With r2SCAN, we obtain for a gallium-for-silicon substitution in Ge6SiC (No. 156) (on 1 of 4 sublattice sites) (remark: doubtful: it includes the strain energy of another functional's geometry) an energy of substitution of 0.3 eV.
Calculations on a carbon-for-nitrogen substitution (site 4 of 4) in Si2GeN4 (No. 11) (on 1 of 16 sublattice sites) with LDA yield an energy of substitution of 3.9 eV.
Calculations on a lead-for-gallium substitution in Y2ScGaN4 (No. 160) (on 1 of 4 sublattice sites) with PBEsol yield an energy of substitution of 2.6 eV.
With PET-MAD-S 1.6 (machine-learned potential), we obtain for a gallium-for-silicon substitution (site 1 of 2) in ordered Sn0.1Si0.4Ge0.5 (No. 119) (on 1 of 12 sublattice sites) an energy of substitution of -0.3 eV.
With PBEsol, we obtain for an aluminum-for-carbon substitution in CSi7 (No. 25) (on 1 of 4 sublattice sites) (remark: doubtful) an energy of substitution of -0.2 eV.
Calculations on In substituting for Sn in ilmenite-type ZnSnO3 (R-3) (1 in 8) with PBE yield an energy of substitution of 2.0 eV.
With AM05, we obtain for a tellurium-for-arsenic substitution in In2Al2P3As (No. 6) (on 1 of 4 sublattice sites) (remark: doubtful: it includes the strain energy of another functional's geometry) an energy of substitution of 1.0 eV.
Calculations on an indium-for-zinc substitution (site 2 of 3) in ordered Mg0.25Zn0.75O (No. 156) (on 1 of 12 sublattice sites) with PBEsol yield an energy of substitution of 0.8 eV.
Calculations on a titanium-for-bismuth substitution in a sheet of BiSbSe3 (on 1 of 4 sublattice sites) with PBE (remark: doubtful: it includes the strain energy of another functional's geometry) yield an energy of substitution of -1.4 eV.
Calculations on a cadmium-for-arsenic substitution in K2As2SnS6 (No. 147) (on 1 of 6 sublattice sites) with optB88-vdW yield an energy of substitution of 1.0 eV.
Calculations on a gold-for-mercury substitution (next to 3 S and 1 Te) in ordered HgS0.5Te0.5 (No. 160) (on 1 of 14 sublattice sites) with PBEsol (remark: doubtful: it includes the strain energy of another functional's geometry) yield an energy of substitution of 0.8 eV.
Calculations on a tin-for-indium substitution in a sheet of BiInS3 (on 1 of 7 sublattice sites) with PET-OMat-S (machine-learned potential) yield an energy of substitution of 0.6 eV.
Calculations on a cadmium-for-magnesium substitution (site 3 of 3) in LiMg7 (No. 187) (1-in-21 doping, with +0.5% equibiaxial strain parallel to (0001)) with SevenNet-0 (machine-learned potential) yield an energy of substitution of -0.3 eV.
Calculations on a nitrogen-for-carbon substitution (site 2 of 2) in epsilon-ditungsten carbide (on 1 of 9 sublattice sites) with PBE (remark: doubtful: it includes the strain energy of another functional's geometry) yield an energy of substitution of -0.3 eV.
Calculations on Sn substituting for In in delafossite CuInO2 (R-3m) (1 in 7) with revPBE (remark: doubtful: it includes the strain energy of another functional's geometry) yield an energy of substitution of 0.4 eV.
With BLYP, we obtain for a zinc-for-gallium substitution (site 2 of 4) in CdGa4As4Se (No. 8) (on 1 of 12 sublattice sites) (remark: doubtful: it includes the strain energy of another functional's geometry) an energy of substitution of 0.6 eV.
With LAK, we obtain for Hf substituting for Zr in ZrSn2S4Se2 (P3m1) (1 in 4) (remark: doubtful: it includes the strain energy of another functional's geometry) an energy of substitution of 0.0 eV.
With MS2, we obtain for a bismuth-for-germanium substitution (site 1 of 4) in ordered Sn0.125Si0.375Ge0.5 (No. 1) (on 1 of 16 sublattice sites) (remark: doubtful: it includes the strain energy of another functional's geometry) an energy of substitution of 1.7 eV.
With r2SCAN, we obtain for Pb substituting for Pt in L11 PtPd (R-3m) (1 in 16) (remark: doubtful: it includes the strain energy of another functional's geometry) an energy of substitution of -0.3 eV.
Calculations on F substituting for O in stishovite (SiO2) (P42/mnm) (1 in 16) with LDA yield an energy of substitution of 4.9 eV.
Calculations on Bi substituting for Pb in Pb2SSe (R-3m) (under +1.5% of biaxial strain in the (0001) plane ({111} on the underlying cubic axes), 1 in 14) with PET-OMAD-S (machine-learned potential) yield an energy of substitution of 0.6 eV.
Calculations on Sn substituting for Hf (4-fold site) in Hf4CN2 (I-4m2) (1 in 20) with LDA (remark: doubtful: it includes the strain energy of another functional's geometry) yield an energy of substitution of 3.9 eV.
With r2SCAN+rVV10, we obtain for a nitrogen-for-oxygen substitution (site 2 of 3) in MnAlO3 (No. 2) (on 1 of 18 sublattice sites) (remark: doubtful: it includes the strain energy of another functional's geometry) an energy of substitution of 4.0 eV.
With PBEsol, we obtain for a silicon-for-nitrogen substitution (site 2 of 3) in GaAl5N6 (No. 157) (on 1 of 18 sublattice sites) an energy of substitution of 7.7 eV.